Computed values

HSE06 run on an N dangling bond (backed by two Si and one Ga) with added F near the interface of Si3N4 on the polar faces of GaN, 1.4 Å into the amorphous Si3N4 from interface 1, the Ga face, (0001), of GaN against Si3N4 (remark: one site in one model; the carrier is trapped on other atoms nearby; the site was built around H, so may be tight; a lower structure may be missing; not checked against measurements) finished: binding energy (positive if bound) relative to a free F atom (charge 0 before and after) = 1.57 eV, binding energy (positive if bound) relative to a free F atom (Fermi level at the VBM of GaN) = 1.57 eV